Formula  Space group  Theory  Result
Pd$_7$Pt$_3$Cu$_2$  P2/m  DFT-r2SCAN  electrons per atom (filled shells, Pd 4d) 9.3; band centre from the Fermi level (filled shells, Pd 4d) -2.68 eV; electrons per atom (filled shells, Pt 5d) 9.0; band centre from the Fermi level (filled shells, Pt 5d) -2.98 eV; electrons per atom (filled shells, Cu 3d) 9.8; band centre from the Fermi level (filled shells, Cu 3d) -2.06 eV
cesium hexabromouranate(IV)  Fm-3m, cubic  r2SCAN+U  electrons per atom (filled shells, Cs 5p) 6.0; band centre from the valence band top (filled shells, Cs 5p) -7.40 eV; electrons per atom (filled shells, U 6d) 2.3; electrons per atom (filled shells, U 5f) 2.8; band centre from the valence band top (filled shells, U 5f) -0.67 eV; electrons per atom (filled shells, Br 4p) 5.4
Cs$_2$KSnF$_8$  P2/m  DFT-r2SCAN  electrons per atom (filled shells, Cs 5p) 5.9; band centre from the valence band top (filled shells, Cs 5p) -4.37 eV; electrons per atom (filled shells, K 3p) 6.0; band centre from the valence band top (filled shells, K 3p) -9.76 eV; electrons per atom (filled shells, Sn 5s) 0.5; band centre from the valence band top (filled shells, Sn 5s) -5.01 eV
Mg$_2$CoN$_2$  C2/m  DFT-r2SCAN  electrons per atom (filled shells, Co 3d) 7.4; band centre from the valence band top (filled shells, Co 3d) -2.48 eV; electrons per atom (filled shells, N 2p) 4.8; band centre from the valence band top (filled shells, N 2p) -3.37 eV